Within HSE06@PBE, ordered Mg0.25Cd0.25Zn0.5O (Pm) is found to have a calculated electronic band gap of 2.25 eV.